At the r²SCAN+rVV10 level, ZrO$_2$ (polar orthorhombic Pca2₁) doped with Lu on 6.25% of the cation sublattice and charge-balanced by vacancies on 1.56% of O sites (in-plane cell vectors of the polar phase's (001) plane scaled by -2% biaxial strain, own orientation of lowest energy, one special quasi-random Zr$_{30}$Lu$_2$O$_{63}$ cell) shows a mean Bader charge of Lu of 2.20 e, a mean Bader charge of Zr of 2.69 e and a mean Bader charge of O of -1.35 e.